ordered Mg0.5Cd0.5Ga2O4 (R3m, #160) by MACE-MPA-0 (machine-learned potential) (remark: doubtful: the cell and its end members may not have kept one structure) => mixing energy relative to MgGa2O4 and CdGa2O4 in the R3m structure -2.616 meV per atom